{"formula": "AgInMgSe3", "sg": "Cm, No. 8", "xc": "optB88-vdW", "remark": "doubtful: the gap is so narrow that the bands may be inverted", "mean electron effective mass [electron masses]": 0.09}
{"formula": "PdRhSe3", "sg": "R-3, No. 148", "case": "(10-10) surface, slab thickness = 5.5 Å", "xc": "PET-OMAD-S (machine-learned potential)", "surface energy [J/m²]": 0.80}